Computed values

With CCSD(T)//ωB97X-D3(BJ), we obtain for the Cl⁻ + SnCl2(O2CH)⁺ ion-pair channel of gas-phase SnCl3(O2CH) under electron impact (remark: not checked against measurements) a reaction threshold energy from thermochemistry at 0 K of 7.89 eV.
With ωB97M-V//ωB97X-D3(BJ), we obtain for the gas-phase dissociative electron attachment e⁻ + Hf(iPr)(NMe2)3 → Hf(NMe2)3⁻ + iPr (remark: not checked against measurements) a reaction threshold energy from thermochemistry at 0 K of 3.00 eV.
With B2GP-PLYP-D3(BJ)//ωB97X-D3(BJ), we obtain for the gas-phase dissociative ionization e⁻ + P(NMe2)2 → P(NMe2) + NMe2⁺ (rearranged) + 2 e⁻ (remark: not checked against measurements) a reaction threshold energy from thermochemistry at 0 K of 8.50 eV.
With CCSD(T)//ωB97X-D3(BJ), we obtain for the gas-phase dissociative electron attachment e⁻ + ZrCp(NMe2) → Zr(NMe2) + Cp⁻ (remark: not checked against measurements; a ground state's spin is unsure) a reaction threshold energy from thermochemistry at 0 K of 2.59 eV.
Calculations on the gas-phase dissociative electron attachment e⁻ + TiCl3(OAc) → TiCl2(OAc) + Cl⁻ with CCSD(T)//ωB97X-D3(BJ) (remark: not checked against measurements; some of this molecule's thresholds have a large triples correction) yield a reaction threshold energy from thermochemistry at 0 K of -0.16 eV.